Simulation summary

rev-vdW-DF2 predicts that cyclo[CCHCH(O)CH2CH2CH]* + * → cyclo[CCCH2CH2CH(O)CH]* + H* over Ru(0001) (remark: not checked against measurements) has a ΔE of reaction with adsorbates at infinite separation of -0.20 eV.